{"compound": "PtNi5Sn2", "space_group": "I4/mmm", "system": "Pb atom occupying a Sn lattice site (PbSn), 1 in 8", "method": "r2SCAN+SOC", "remark": "doubtful: it includes the strain energy of another functional's geometry", "substitutional energy [eV]": 1.29}